Sn4Ga2Pd2SrBa (#38)
functional: r²SCAN
formation energy per atom: -0.6 eV atom⁻¹

HfCoNiSi3 (R3m)
functional: LDA
density of states within about 0.2 eV of the Fermi energy: 0.357 states/eV per atom

Ga3Ba3Ge2SbO14 (#150)
functional: PBEsol
ε(0): 12

Hf2CuIn (P4/mmm)
functional: WC
density of states within about 0.2 eV of the Fermi energy: 0.696 states/eV per atom
mean Fermi speed: 3.250 10⁵ m/s

NbPd2 (Cmcm), on the lattice of NbNi2
functional: PBEsol
room-temperature resistivity: 17 micro-ohm cm

ZrSiC2 (#156), at 2.5 GPa
functional: r²SCAN
relative change in volume ΔV/V0: -1.460 %

VNbHfN3 (#8)
functional: PBEsol
polycrystalline longitudinal sound velocity: 7.472 km/s
transverse elastic wave velocity in the polycrystal: 4.344 km/s
θD^el: 659.5 K

SnGe4Si (Imm2)
functional: PBEsol
bulk elastic modulus: 64 GPa

Cs3FrBr4 (#65), -0.75% biaxial strain in the (010) plane
functional: r2SCAN+D3(BJ)-ATM
lowest zone-center optical phonon frequency (negative if imaginary): 20.09 cm^-1
direction-averaged optical dielectric constant: 2.514
direction-averaged n(0): 1.585

InMg2 (#59)
functional: MACE-MPA-0 (machine-learned potential)
bulk elastic modulus: 37 GPa

Ga4ZnP4S (#160)
functional: vdW-DF2
formation energy per atom: -0.5 eV atom⁻¹

CuPd2Sc3 (#123)
functional: PBEsol
volume: 17 A^3/atom

Pb2SrBr5Cl (#8)
functional: HSE06
calculated minimum direct band gap: 4.354 eV

NiTaGe2 (#123)
functional: PET-OMat-S (machine-learned potential)
volume: 15 A^3/atom

CdAg2SiSeTe3 (#8), -1.2% biaxial strain in the (100) plane
functional: HISS
calculated minimum direct band gap: 1.563 eV
E_strained − E_unstrained: 2.193 meV atom⁻¹
mean biaxial stress (tension positive): -0.987 GPa

ZnMg3O4 (#65), +3.6% biaxial strain in the (001) plane, other dimensions held
functional: MS1
E_strained − E_unstrained: 29.45 meV atom⁻¹
mean biaxial stress (tension positive): 12.74 GPa